First-principles data

a-InGaZnO4 model prepared by cooling at 270 K/ps, metal with a share of the trapped electrons at an O vacancy holding one H (charge -1; with two electrons trapped on metals) by HSE06 on r²SCAN geometries (remark: such values missed their lab check, which had only other elements; a learned potential made the glass; most sites may ionize in a larger cell; some sites aren't minima in HSE06; most sites include a lasting rearrangement of the glass; most sites are probably less stable than at charge +1) -> size of the quadrupole coupling C_Q of ¹¹⁵In (mean over 28 sites where that is In) 328 MHz, size of the quadrupole coupling C_Q of ¹¹⁵In (lowest of 28 sites where that is In) 106 MHz, size of the quadrupole coupling C_Q of ¹¹⁵In (highest of 28 sites where that is In) 585 MHz, scatter (1σ) of the size of the quadrupole coupling C_Q of ¹¹⁵In (over 28 sites where that is In) 114 MHz, size of the quadrupole coupling C_Q of ¹¹⁵In (mean over the 10 sites where it's bonded to 3 O) 358 MHz, size of the quadrupole coupling C_Q of ¹¹⁵In (mean over the 9 sites where it's bonded to 4 O) 280 MHz